Relaxed structures from a DFT study of Cu on Ga's site at the threading screw (c-type) dislocation in GaN (P63mc)

They can include metastable forms and reference structures, such as a clean host or a free molecule. Learned potentials proposed many of the starting structures, and made any amorphous part.

The defect in the dipole's cell (CuGa335N336, charge +1, net moment 1 μB), relaxed in r2SCAN:
672
Lattice="17.5781 -19.2567 2.5678 20.6375 19.2567 -2.5087 0 0 10.3674" pbc="T T T"
N 15.363 13.306 -1.356
N 16.961 10.536 -1.324
N 23.31 10.56 -1.306
N 24.887 13.332 -1.292
N 20.134 10.552 -1.237
N 18.53 13.318 -1.168
N 21.709 13.326 -1.153
N 23.277 16.096 -0.984
Ga 13.753 8.689 -0.906
Ga 26.523 8.732 -0.901
N 20.094 16.088 -0.928
Ga 15.341 11.449 -0.778
Ga 15.352 5.943 -0.658
Ga 24.938 5.976 -0.699
Ga 16.944 8.699 -0.677
Ga 23.334 8.724 -0.675
Ga 24.921 11.479 -0.736
Ga 20.139 8.715 -0.598
Ga 18.531 11.46 -0.606
Ga 21.727 11.47 -0.594
Ga 18.552 5.958 -0.514
Ga 21.747 5.971 -0.525
Ga 16.921 14.211 -0.541
Ga 23.312 14.224 -0.505
Ga 23.357 3.229 -0.372
Ga 20.116 14.214 -0.444
Ga 16.967 3.208 -0.335
Ga 20.165 3.218 -0.293
N 4.241 3.237 -0.246
Ga 18.499 16.96 -0.212
Ga 21.69 16.966 -0.213
Ga 12.202 0.46 0.016
Ga 15.397 0.465 -0.015
Ga 18.591 0.467 -0.009
Ga 21.784 0.475 -0.012
N 32.804 3.239 0.014
N 7.492 3.225 0.061
N 9.262 0.386 0.233
Ga 2.624 2.287 0.238
Ga 23.398 -2.27 0.37
Ga 5.823 2.284 0.356
Ga 34.445 2.279 0.406
N 28.272 -3.194 0.544
Ga 13.829 -2.281 0.475
N 9.054 5.944 0.506
N 31.231 5.984 0.463
Ga 26.593 -2.28 0.625
N 29.573 3.26 0.616
Ga 31.25 2.323 0.701
N 10.622 8.698 0.705
N 29.654 8.742 0.723
N 29.787 -5.968 0.842
Ga 24.983 -5.03 0.789
N 8.944 -3.141 0.771
N 10.742 3.208 0.807
Ga 32.874 5.044 0.849
N 7.424 -5.92 0.914
Ga 12.243 -5.017 0.901
Ga 10.633 -2.24 0.933
Ga 9.051 2.382 0.872
Ga 7.393 5.026 0.876
N 28.061 5.984 0.908
N 12.226 5.939 0.975
N 13.795 8.693 1.05
Ga 10.649 -7.762 1.133
Ga 26.566 -7.796 1.094
N 26.482 8.74 1.055
Ga 28.151 -5.018 1.225
N 31.336 -3.163 1.23
Ga 8.986 7.77 1.156
N 15.385 11.446 1.176
N 24.893 11.501 1.219
N 5.804 -3.16 1.315
N 26.512 3.175 1.292
Ga 29.711 5.063 1.299
N 15.38 5.917 1.299
N 24.911 5.955 1.256
N 16.966 8.688 1.278
N 23.315 8.722 1.279
N 18.548 11.467 1.349
Ga 9.059 -4.979 1.357
N 13.809 3.133 1.434
Ga 10.586 5.017 1.393
N 18.562 5.931 1.441
N 21.742 5.944 1.43
N 20.141 8.706 1.356
N 21.72 11.482 1.36
N 16.963 14.23 1.415
N 23.298 14.255 1.45
Ga 7.474 -7.764 1.49
Ga 29.736 -7.807 1.469
Ga 12.166 7.778 1.544
Ga 28.113 7.821 1.53
N 20.126 14.239 1.51
N 34.489 -3.163 1.56
N 28.329 0.379 1.612
N 16.986 3.162 1.623
N 23.355 3.177 1.585
Ga 31.311 -5.047 1.729
Ga 29.732 -2.179 1.659
N 7.158 -0.367 1.663
N 20.172 3.174 1.663
Ga 13.756 10.528 1.666
Ga 26.519 10.575 1.707
N 18.532 16.996 1.743
N 21.699 17.003 1.742
Ga 5.869 -5.027 1.781
N 4.153 -0.389 1.81
Ga 28.157 2.335 1.776
Ga 26.537 5.063 1.783
Ga 15.351 7.776 1.845
Ga 24.933 7.814 1.833
Ga 7.39 -2.25 1.887
N 1.005 -0.408 1.866
N 32.84 -0.372 1.925
N 36.039 -0.407 1.946
N 15.425 0.393 1.941
N 18.606 0.415 1.948
N 21.798 0.419 1.946
N 24.998 0.407 1.891
Ga 13.758 5.022 1.868
Ga 16.948 10.525 1.906
Ga 23.331 10.562 1.923
Ga 15.36 13.256 1.874
Ga 24.921 13.323 1.935
N 12.257 0.288 1.971
Ga 18.548 7.788 1.997
Ga 21.742 7.803 1.993
Ga 20.137 10.546 1.993
N 29.513 -0.244 2.097
Ga 12.235 2.217 2.05
Ga 16.958 5.037 2.093
Ga 23.348 5.057 2.062
Ga 18.534 13.287 2.061
Ga 21.726 13.304 2.076
Ga 4.238 -2.278 2.191
N 20.219 -2.328 2.249
Ga 32.885 -2.29 2.212
Ga 24.958 2.31 2.238
N 2.611 2.35 2.195
Ga 20.155 5.048 2.15
Ga 23.312 16.06 2.243
N 15.384 -16.028 2.318
N 18.599 -16.025 2.259
N 17.025 -2.337 2.269
N 23.424 -2.329 2.328
Ga 8.803 0.343 2.31
Ga 15.39 2.285 2.31
N 5.8 2.379 2.306
Ga 20.118 16.042 2.3
N 13.841 -2.36 2.427
Ga 18.576 2.297 2.384
Ga 21.767 2.305 2.371
N 34.428 2.344 2.365
N 16.997 -13.289 2.505
N 20.208 -13.287 2.513
N 18.618 -5.071 2.478
N 21.818 -5.067 2.528
N 18.608 -10.549 2.605
N 17.013 -7.811 2.625
N 20.215 -7.809 2.614
N 15.422 -5.078 2.577
N 26.653 -2.356 2.593
Ga 2.59 0.461 2.596
Ga 5.71 0.473 2.586
N 13.79 -13.281 2.652
N 23.424 -13.294 2.695
N 15.404 -10.548 2.68
N 21.816 -10.55 2.685
N 25.015 -5.058 2.744
Ga 13.852 -0.459 2.746
Ga 17.016 -0.454 2.69
Ga 26.544 -0.459 2.681
Ga 20.196 -0.448 2.685
Ga 23.38 -0.439 2.698
Ga 34.462 0.447 2.723
Ga 31.318 0.548 2.723
Ga 37.64 0.454 2.683
N 31.212 2.442 2.665
Ga 17.005 -16.973 2.815
N 13.813 -7.81 2.788
N 23.416 -7.806 2.758
N 8.964 2.27 2.828
N 7.421 5.056 2.829
N 32.846 5.088 2.804
N 25.018 -10.555 2.922
N 12.201 -10.528 2.902
N 12.232 -5.087 2.854
N 10.678 -2.42 2.893
N 26.607 -7.798 3.05
Ga 18.621 -3.202 2.968
Ga 21.805 -3.195 3.002
Ga 4.198 3.21 2.98
Ga 15.414 -14.222 3.129
Ga 18.603 -14.222 3.064
N 10.608 -7.764 3.09
Ga 15.447 -3.208 3.059
Ga 10.719 -0.534 3.103
N 9.032 7.76 3.114
Ga 21.79 -14.224 3.15
Ga 17.015 -11.469 3.236
Ga 20.2 -11.469 3.241
Ga 17.029 -5.959 3.197
Ga 20.209 -5.955 3.177
N 28.215 -5.045 3.183
Ga 24.999 -3.181 3.181
Ga 32.875 3.214 3.242
Ga 15.431 -8.715 3.337
Ga 18.613 -8.713 3.253
Ga 21.797 -8.713 3.323
Ga 23.391 -5.951 3.31
N 9.006 -4.986 3.318
Ga 7.376 3.175 3.273
N 29.636 5.052 3.259
Ga 13.829 -11.459 3.383
Ga 23.384 -11.473 3.405
N 29.785 -7.801 3.426
N 7.429 -7.748 3.447
Ga 13.854 -5.968 3.377
Ga 12.303 -3.236 3.358
N 10.63 4.967 3.354
Ga 24.976 -8.718 3.544
N 12.207 7.747 3.502
N 28.068 7.806 3.487
Ga 12.239 -8.693 3.563
Ga 26.563 -5.954 3.621
N 29.937 -2.356 3.64
N 13.789 10.523 3.621
Ga 10.652 -11.447 3.671
Ga 10.653 -5.925 3.719
N 31.401 -5.071 3.681
N 5.836 -4.977 3.74
N 27.975 2.29 3.724
N 26.47 5.047 3.74
Ga 8.98 5.917 3.73
Ga 31.296 5.965 3.691
N 26.483 10.571 3.663
Ga 28.219 -3.222 3.755
N 7.422 -2.17 3.845
N 13.803 4.982 3.825
N 15.38 7.76 3.801
N 24.898 7.804 3.788
N 15.364 13.301 3.828
Ga 9.061 -8.682 3.892
Ga 28.15 -8.724 3.885
Ga 29.673 3.231 3.853
N 21.728 7.793 3.947
Ga 10.572 8.686 3.932
N 16.961 10.536 3.86
N 20.133 10.554 3.947
N 23.308 10.565 3.878
N 24.886 13.334 3.892
Ga 9.076 -3.16 3.976
N 12.248 2.175 3.995
Ga 10.568 3.132 3.999
N 16.976 5.009 4.047
N 23.317 5.033 4.016
N 18.556 7.778 3.95
Ga 29.702 8.733 3.951
N 18.529 13.319 4.017
N 21.708 13.328 4.032
Ga 29.746 -5.98 4.072
Ga 7.473 -5.922 4.141
N 4.243 -2.232 4.147
N 20.15 5.023 4.104
Ga 28.112 5.987 4.137
N 32.974 -2.26 4.164
N 24.897 2.273 4.194
Ga 12.158 5.923 4.202
N 23.277 16.097 4.201
N 15.393 2.245 4.264
N 18.573 2.262 4.339
N 21.745 2.27 4.326
Ga 13.752 8.689 4.278
Ga 26.52 8.737 4.284
N 20.093 16.089 4.257
Ga 15.341 11.447 4.407
Ga 24.92 11.482 4.448
Ga 31.386 -3.304 4.471
Ga 5.888 -3.172 4.539
N 2.634 0.5 4.55
N 5.841 0.533 4.519
Ga 26.504 3.277 4.533
Ga 15.351 5.944 4.526
Ga 24.926 5.993 4.488
Ga 16.943 8.7 4.507
Ga 23.329 8.73 4.509
Ga 29.874 -0.647 4.558
N 16.99 -0.49 4.645
N 20.178 -0.483 4.64
N 26.44 -0.489 4.629
N 37.662 0.492 4.638
Ga 20.137 8.717 4.586
Ga 18.53 11.461 4.579
Ga 21.726 11.473 4.59
Ga 16.92 14.21 4.645
N 13.784 -0.507 4.703
N 23.342 -0.483 4.654
N 31.398 0.495 4.663
N 34.498 0.488 4.678
Ga 13.75 3.195 4.657
Ga 18.549 5.96 4.67
Ga 21.74 5.975 4.659
Ga 20.115 14.216 4.741
Ga 23.311 14.225 4.679
N 16.993 -16.917 4.771
Ga 34.516 -3.23 4.788
Ga 27.943 0.627 4.786
Ga 16.964 3.209 4.849
Ga 23.338 3.238 4.812
N 18.607 -3.226 4.923
Ga 7.503 -0.402 4.902
N 4.244 3.237 4.938
Ga 20.156 3.221 4.891
N 18.599 -14.176 5.018
N 15.398 -3.229 5.016
N 21.811 -3.226 4.958
Ga 4.25 -0.449 5.044
Ga 18.495 16.959 4.975
Ga 21.688 16.967 4.972
N 15.399 -14.179 5.085
N 21.798 -14.169 5.104
N 20.215 -5.966 5.131
N 25.016 -3.227 5.139
Ga 1.049 -0.461 5.095
Ga 32.925 -0.502 5.142
N 10.465 -0.405 5.085
Ga 24.904 0.507 5.135
N 17.004 -11.442 5.19
N 20.207 -11.441 5.194
N 18.61 -8.704 5.207
N 17.008 -5.965 5.152
Ga 36.086 -0.475 5.178
Ga 12.201 0.461 5.2
Ga 15.393 0.466 5.168
Ga 18.581 0.468 5.176
Ga 21.756 0.479 5.176
N 7.494 3.225 5.245
N 32.829 3.231 5.199
N 13.803 -11.436 5.338
N 15.405 -8.701 5.291
N 21.815 -8.709 5.277
N 13.797 -5.957 5.333
N 23.419 -5.97 5.267
N 12.168 -3.201 5.322
N 23.41 -11.454 5.359
N 9.263 0.386 5.417
Ga 2.629 2.287 5.422
Ga 15.412 -16.055 5.543
Ga 18.596 -16.05 5.486
N 12.198 -8.693 5.519
N 25.014 -8.726 5.5
Ga 17.012 -2.283 5.498
Ga 20.199 -2.281 5.477
Ga 5.825 2.284 5.54
N 10.608 -11.449 5.628
N 26.613 -5.973 5.579
Ga 23.381 -2.272 5.551
Ga 34.469 2.271 5.588
N 31.236 5.971 5.648
Ga 17.01 -13.3 5.734
Ga 20.192 -13.298 5.742
N 10.588 -5.927 5.679
Ga 18.612 -5.035 5.708
N 28.233 -3.21 5.705
Ga 13.828 -2.281 5.659
N 9.054 5.943 5.689
Ga 18.607 -10.545 5.835
N 9.017 -8.689 5.848
N 28.196 -8.737 5.842
Ga 20.204 -7.791 5.844
Ga 15.428 -5.035 5.808
Ga 21.797 -5.035 5.758
Ga 26.554 -2.285 5.804
Ga 31.301 2.247 5.849
N 29.614 3.196 5.801
Ga 13.833 -13.291 5.881
Ga 23.375 -13.308 5.92
Ga 15.425 -10.541 5.911
Ga 21.792 -10.548 5.914
Ga 17.019 -7.789 5.856
N 10.621 8.696 5.888
N 29.656 8.736 5.908
Ga 13.834 -7.784 6.019
Ga 23.388 -7.796 5.986
N 29.782 -5.966 6.027
Ga 24.972 -5.035 5.972
N 8.944 -3.14 5.955
N 10.743 3.208 5.991
Ga 32.88 5.032 6.034
Ga 24.977 -10.565 6.149
Ga 12.24 -10.533 6.13
N 7.424 -5.918 6.098
Ga 12.243 -5.017 6.085
Ga 10.632 -2.24 6.117
Ga 9.052 2.382 6.056
Ga 7.393 5.025 6.059
N 28.074 5.964 6.091
N 12.227 5.939 6.159
N 13.795 8.695 6.233
N 26.487 8.733 6.24
Ga 10.649 -7.76 6.317
Ga 26.561 -7.803 6.276
Ga 8.986 7.769 6.34
Ga 28.131 -5.037 6.401
N 31.346 -3.175 6.41
N 24.92 5.947 6.444
N 15.38 11.454 6.361
N 24.894 11.499 6.403
Ga 9.059 -4.978 6.541
N 5.804 -3.159 6.499
N 26.537 3.157 6.492
Ga 29.722 5.027 6.47
N 15.38 5.917 6.483
N 16.965 8.691 6.462
N 20.141 8.708 6.54
N 23.318 8.719 6.464
N 18.544 11.472 6.533
N 21.719 11.483 6.544
N 13.809 3.133 6.618
Ga 10.586 5.017 6.577
N 18.563 5.932 6.625
N 21.744 5.943 6.614
N 16.948 14.242 6.6
N 23.295 14.255 6.634
Ga 7.474 -7.762 6.674
Ga 29.735 -7.808 6.653
N 34.488 -3.163 6.748
N 29.581 -0.32 6.728
Ga 12.166 7.778 6.728
Ga 28.118 7.808 6.712
N 20.119 14.242 6.694
Ga 29.671 -2.297 6.813
N 7.158 -0.367 6.847
N 28.235 0.315 6.793
N 16.986 3.162 6.807
N 20.174 3.174 6.848
N 23.361 3.173 6.769
Ga 13.753 10.529 6.85
Ga 31.312 -5.053 6.913
Ga 26.52 10.571 6.891
N 18.507 16.999 6.929
N 21.689 17.003 6.927
Ga 5.869 -5.026 6.966
N 4.152 -0.388 6.995
Ga 28.184 2.27 6.957
Ga 26.549 5.05 6.972
Ga 15.351 7.777 7.029
Ga 24.936 7.809 7.017
Ga 7.389 -2.249 7.071
N 1.002 -0.407 7.051
N 32.808 -0.38 7.117
N 36.031 -0.409 7.137
N 15.425 0.393 7.125
N 18.606 0.415 7.133
N 21.8 0.418 7.134
N 25.016 0.395 7.096
Ga 13.758 5.022 7.052
Ga 16.944 10.53 7.09
Ga 23.33 10.561 7.107
Ga 15.346 13.267 7.058
Ga 24.92 13.323 7.119
N 12.256 0.288 7.155
Ga 12.236 2.217 7.234
Ga 23.352 5.053 7.246
Ga 18.548 7.79 7.181
Ga 21.742 7.803 7.177
Ga 20.135 10.549 7.176
Ga 18.524 13.295 7.245
Ga 16.959 5.038 7.277
Ga 20.156 5.048 7.335
Ga 21.721 13.306 7.26
N 18.605 -16.024 7.442
Ga 4.237 -2.277 7.375
N 20.214 -2.328 7.433
Ga 32.872 -2.297 7.397
Ga 24.968 2.302 7.422
N 2.611 2.35 7.379
Ga 23.306 16.061 7.427
N 15.398 -16.025 7.5
N 17.022 -2.337 7.453
N 23.41 -2.331 7.509
Ga 8.803 0.343 7.494
Ga 15.391 2.285 7.494
N 34.432 2.336 7.546
N 5.801 2.38 7.49
Ga 20.102 16.048 7.483
N 13.84 -2.36 7.611
Ga 18.578 2.297 7.568
Ga 21.771 2.303 7.557
N 17 -13.288 7.689
N 20.21 -13.287 7.697
N 18.616 -5.071 7.662
N 21.813 -5.067 7.712
N 13.793 -13.283 7.838
N 18.608 -10.549 7.789
N 17.012 -7.811 7.809
N 20.213 -7.809 7.798
N 15.421 -5.078 7.761
N 26.616 -2.362 7.774
Ga 2.588 0.461 7.781
Ga 5.71 0.474 7.771
N 31.221 2.346 7.834
N 23.424 -13.295 7.878
N 21.815 -10.551 7.869
N 15.403 -10.548 7.865
N 23.413 -7.809 7.941
N 25.004 -5.063 7.928
Ga 13.852 -0.459 7.93
Ga 17.017 -0.453 7.874
Ga 26.615 -0.457 7.875
Ga 20.199 -0.448 7.871
Ga 23.394 -0.442 7.883
Ga 31.184 0.446 7.899
Ga 34.433 0.441 7.902
Ga 37.633 0.453 7.869
Ga 17.014 -16.973 7.998
N 13.812 -7.811 7.972
N 12.231 -5.087 8.038
N 8.965 2.27 8.013
N 7.422 5.057 8.013
N 32.84 5.061 7.989
N 25.016 -10.559 8.105
N 12.2 -10.531 8.086
N 10.678 -2.42 8.077
Ga 18.605 -14.221 8.248
N 26.599 -7.81 8.232
Ga 15.446 -3.208 8.243
Ga 18.618 -3.202 8.152
Ga 21.799 -3.195 8.187
Ga 4.198 3.21 8.164
Ga 15.419 -14.222 8.314
Ga 21.791 -14.224 8.334
N 10.607 -7.766 8.274
Ga 10.719 -0.534 8.287
N 9.032 7.76 8.297
Ga 17.015 -11.469 8.42
Ga 20.2 -11.469 8.425
Ga 18.612 -8.714 8.437
Ga 17.028 -5.96 8.381
Ga 20.207 -5.956 8.361
N 28.184 -5.071 8.359
Ga 24.98 -3.183 8.365
Ga 32.861 3.177 8.416
N 29.647 5.033 8.43
Ga 15.43 -8.716 8.521
Ga 21.794 -8.714 8.507
Ga 23.383 -5.954 8.495
N 9.005 -4.987 8.502
Ga 12.302 -3.237 8.542
Ga 7.376 3.176 8.457
N 10.631 4.967 8.538
Ga 13.829 -11.462 8.568
Ga 23.383 -11.475 8.589
N 29.781 -7.803 8.609
N 7.429 -7.75 8.631
Ga 13.853 -5.969 8.561
Ga 12.238 -8.696 8.747
Ga 24.971 -8.724 8.729
N 29.795 -2.415 8.725
N 12.207 7.747 8.686
N 28.072 7.795 8.669
Ga 26.544 -5.971 8.808
N 13.79 10.523 8.805
N 26.485 10.566 8.846
Ga 10.652 -11.456 8.854
Ga 10.652 -5.927 8.903
N 31.38 -5.06 8.865
N 5.835 -4.977 8.924
Ga 28.133 -3.254 8.945
N 28.044 2.203 8.922
N 26.491 5.016 8.927
Ga 8.98 5.917 8.914
Ga 31.297 5.957 8.872
N 7.42 -2.17 9.03
Ga 29.694 3.218 9.027
N 13.804 4.982 9.009
N 15.381 7.76 8.984
N 24.904 7.792 8.972
Ga 9.061 -8.686 9.075
Ga 28.147 -8.727 9.068
N 18.557 7.777 9.134
N 21.731 7.789 9.13
Ga 10.573 8.687 9.116
Ga 29.703 8.728 9.134
Ga 9.074 -3.161 9.16
N 12.249 2.176 9.179
Ga 10.569 3.132 9.183
N 16.978 5.008 9.231
N 23.325 5.025 9.2
Ga 29.729 -5.982 9.253
Ga 7.472 -5.924 9.324
N 4.239 -2.232 9.331
N 20.154 5.021 9.288
Ga 28.121 5.976 9.321
N 32.911 -2.242 9.354
N 15.396 2.245 9.448
N 24.92 2.261 9.374
Ga 12.159 5.923 9.385
N 18.579 2.262 9.523
N 21.758 2.267 9.511
Ga 31.307 -3.287 9.641
Cu 30.084 -0.838 9.623
Ga 5.886 -3.172 9.723
N 2.624 0.499 9.734
N 5.838 0.533 9.704
Ga 26.546 3.232 9.706
N 16.997 -0.489 9.829
N 20.195 -0.482 9.826
N 23.388 -0.483 9.838
N 26.583 -0.473 9.847
N 37.638 0.49 9.823
Ga 13.752 3.195 9.841
N 13.786 -0.506 9.887
N 34.435 0.493 9.859
N 16.994 -16.919 9.955
Ga 34.478 -3.213 9.97
Ga 28.166 0.548 9.995
N 31.196 0.561 10.001
N 18.612 -3.225 10.108
N 21.823 -3.222 10.144
Ga 7.501 -0.402 10.085
N 18.599 -14.177 10.202
N 15.4 -3.229 10.2
Ga 4.245 -0.448 10.227
N 15.399 -14.183 10.269
N 21.798 -14.169 10.288
N 17.01 -5.965 10.336
N 20.218 -5.964 10.315
N 25.04 -3.218 10.328
Ga 1.035 -0.459 10.278
Ga 32.832 -0.458 10.333
N 10.465 -0.404 10.269
Ga 24.976 0.495 10.296
N 17.004 -11.443 10.374
N 20.207 -11.44 10.378
N 18.611 -8.704 10.391
Ga 36.048 -0.468 10.355
N 23.411 -11.453 10.544
N 13.801 -11.445 10.522
N 15.404 -8.703 10.475
N 21.817 -8.707 10.461
N 13.798 -5.958 10.517
N 23.426 -5.966 10.452
N 12.169 -3.201 10.506
Ga 15.409 -16.06 10.727
Ga 18.595 -16.051 10.67
N 12.199 -8.695 10.703
N 25.017 -8.724 10.685
Ga 17.016 -2.283 10.682
Ga 20.207 -2.28 10.661
N 10.609 -11.456 10.811
N 26.624 -5.966 10.767
Ga 17.009 -13.302 10.918
Ga 20.192 -13.298 10.926
N 10.589 -5.928 10.863
Ga 18.615 -5.035 10.891
Ga 21.802 -5.033 10.942
Ga 18.607 -10.545 11.019
N 9.018 -8.693 11.032
N 28.198 -8.737 11.025
Ga 17.019 -7.79 11.039
Ga 20.205 -7.79 11.028
Ga 15.429 -5.035 10.991
Ga 13.827 -13.304 11.062
Ga 23.376 -13.307 11.104
Ga 15.422 -10.545 11.094
Ga 21.792 -10.547 11.098
Ga 13.834 -7.785 11.203
Ga 23.39 -7.794 11.171
Ga 24.978 -10.563 11.333
Ga 12.24 -10.536 11.313
